Simulation summary

vdW-DF3-opt2 run on full-Heusler Co₂MnSn finished: spin magnetic moment μ_S on the cobalt atom = 0.99 μ_B, spin magnetic moment μ_S on the manganese atom = 3.11 μ_B; vs measured: ordered moment = 0.75 μB (L2_1, for Co), ordered moment = 4 μB (L2_1, for Mn)